Computed values

We ran HSE06 hybrid DFT on rhombohedral Mo3NbTi4C4 in R3m, no. 160 and found that its density of states within about 0.4 eV of the Fermi level is 0.588 states/eV per atom.
When a (001) slab of orthorhombic NiCrP in Pnma, no. 62 (6.7 Å film) is calculated with r2SCAN meta-GGA (remark: not the ground state), the density of states within about 0.2 eV of the Fermi level is 0.448 states/eV per atom, the spin polarisation near the Fermi level is 49.96 % and the largest spin moment on one atom is 3.497 μB.
When a (100) slab of tetragonal Cs2TeCl4Br2 in I4/mmm, no. 139 (7.5 Å film) is calculated with PET-OMAD-S (machine-learned potential), the surface energy is 0.1 J/m2.
We ran DFT-LDA on hexagonal CuNi2Ru in P-6m2, no. 187 (remark: doubtful: it includes the strain energy of another functional's geometry) and found that its energy of formation is 0.1 eV/atom.
We ran SevenNet-0 (machine-learned potential) on monoclinic Zn3Hg2S3Te2 in Cm, no. 8 and found that its volume is 26 Å³/atom.
We ran rMGGAC on a neutral Ga vacancy in GaAl4BN6 in P3 (72-atom cell) and found that its net spin moment of the cell is 3 μB and its largest spin moment on one atom is 0.559 μB.
We ran HSEsol on an As substitutional on Se (next to 3 Al) in a sheet of AlInSe3 (8.33% As) (remark: doubtful) and found that its theoretical widest gap near the Fermi level is 2.025 eV, its net spin moment of the cell is 1 μB and its largest spin moment on one atom is 0.178 μB.
We ran DFT (PBEsol) on a (100) thin film of RuWV (about 8 Å thick) and found that its theoretical band gap is 0.0 eV.
We ran r2SCAN meta-GGA on Zr substituting for Hf in Hf2CoAl8 in P4/mmm (1 in 8) and found that its substitution energy is -0.4 eV.
When an Au substitutional on Cu in monoclinic Al4Cu2Co in C2/m, no. 12 (1 in 10) is calculated with DFT (PBEsol), the substitution energy is -0.4 eV.
When Hf2ZrW3N6 in P3 is calculated with BEEF-vdW, the volume is 12 Å³/atom.
When a (11-20) slab of trigonal CoMgK2H6 in P-3m1, no. 164 (11.5 Å film) is calculated with SG4, the work function is 2.5 eV.
When neutral Au on the Pd site in rhombohedral AuPd3P8 in R-3, no. 148 (24-atom cell) is calculated with BEEF-vdW, the density of states within about 0.4 eV of the Fermi level is 0.394 states/eV per atom.
When a neutral P vacancy defect (site 3 of 5) in monoclinic AlIn5NP5 in Cm, no. 8 (24-atom cell, from the pure elements) is calculated with PET-OMat-S (machine-learned potential), the defect formation energy is 2.2 eV.
We ran PET-MAD-S 1.6+D3(BJ) (machine-learned potential) on Hf2ZrS4Se2 in C2 and found that its bulk modulus is 34 GPa.
We ran mBEEF on a neutral In interstitial in Ag9In2Bi in P4/mmm (24-atom cell) and found that its density of states within about 0.4 eV of the Fermi level is 0.265 states/eV per atom.